HgCd$_{3}$Te$_{4}$ (space group Fmm2), +0.75% strain applied along the [110] axis | DFT (r2SCAN) | average volume per atom 35 A^3/atom
ZnCd$_{3}$MgS$_{3}$Se$_{2}$ (space group P1), P1 ordered phase, 47% dissimilar pairs | hybrid DFT (HSE06) | average volume per atom 25 A^3/atom
Ti$_{2}$TaSe$_{6}$ (space group C2/m), -3.6% equibiaxial strain in (001) | HSE06+D3(BJ) | average volume per atom 20 A^3/atom
Cr2TaNbC4 (space group Imma), Imma order with 62% unlike pairs | PET-OMat-S (machine-learned potential) (remark: not the ground state) | average volume per atom 10 A^3/atom